Simulation summary

Formula; Space group; System; Theory; Remark; Ionization potential [eV]
NaLiAl2S4; P3m1; (11-20)-oriented surface, 9.6 Å film; HSE06@PBE; -; 6.54
In3GaS4; Cm; nanosheet, 1 layer; SCAN; doubtful; 6.71